| formula | space group | case | theory | remark | Br binding energy (one added atom) [eV] |
|---|---|---|---|---|---|
| orthorhombic LaInO3 | Pnma | interstitial Br | r2SCAN | with one O atom pushed out of its site, with the framework broken | -4.72 |
| Ti6GaC | R-3 | Br_i | r2SCAN | with the framework broken | -1.61 |